Calculated properties

m-ZrO2, C substitutional on O neighboring an Al substitutional on Zr (C_O–Al_Zr), charge 0, spin 1/2, on the O site with 3 Zr at a mean 2.09 Å, about C1 symmetry, nucleus: Zr with 7 O at 2.06 to 2.29 Å and 1 C at 2.78 Å, 2.78 Å from the atom with the most spin
functional: r²SCAN on HSE06 geometries
remark: this charge is never the stable one; the isotropic part lacks core polarization; in a test radical the isotropic part was over 25% off the all-electron value
axial ⁹¹Zr hyperfine coupling b (A∥ = a + 2b): -2.50 MHz